Simulation summary

At the HSE level, InAl$_2$B$_{28}$ (P1) shows a computed bandgap energy of 0.00 eV.
At the r²SCAN level, Tl2Ru2O7 (Fd-3m) shows a modulus of elasticity in shear of 81.7 GPa, a Young's modulus of elasticity of 212 GPa, a Poisson's ratio σ of 0.30, a crystal density of 9.00 g/cm^3, a bulk modulus (K) of 174 GPa and a Ranganathan–Ostoja-Starzewski anisotropy index of 0.01.
At the r²SCAN level, La$_2$YCoSn (P4/mmm) shows an EFG tensor eigenvalue V$_{zz}$ for La of 23.8 ×10²¹ V/m², a quadrupole asymmetry parameter for lanthanum of 0.61, a La NQCC (absolute value) of 119 MHz, a highest NQR transition frequency for La of 24.4 MHz, an EFG tensor eigenvalue V$_{zz}$ for Y of -13.9 ×10²¹ V/m² and a quadrupole asymmetry parameter for yttrium of 0.00.
According to r²SCAN, Ti$_2$Co$_2$Ir$_2$ZnAl (P$\bar{4}$m2) has a closest Ir–Al contact distance of 2.57 angstrom, a closest Ti–Ir contact distance of 2.57 angstrom, a closest Co–Zn contact distance of 2.59 angstrom and a closest Ti–Co contact distance of 2.59 angstrom.
According to r²SCAN, BaCa$_5$Au$_6$ (P2/m) has an avg. Bader vol. (Ba) of 25.3 Å³, an avg. Bader vol. (Ca) of 14.1 Å³ and an avg. Bader vol. (Au) of 33.7 Å³.
According to r²SCAN, Mg$_2$AgZn$_6$ (C2/m) has an E$_{form}$ of -0.07 eV atom⁻¹.
At the r²SCAN+U level, Cs$_2$Cu$_2$PuO$_6$ (C2/m) shows an E$_{form}$ of -1.78 eV atom⁻¹.
At the r²SCAN level, Mg$_8$Ag$_6$Al (R$\bar{3}$) shows an EFG tensor eigenvalue V$_{zz}$ for Ag of -3.06 ×10²¹ V/m², a quadrupole asymmetry parameter for silver of 0.29, an EFG tensor eigenvalue V$_{zz}$ for Al of 3.28 ×10²¹ V/m², a quadrupole asymmetry parameter for aluminum of 0.00, an Al NQCC (absolute value) of 11.6 MHz and a highest NQR transition frequency for Al of 3.49 MHz.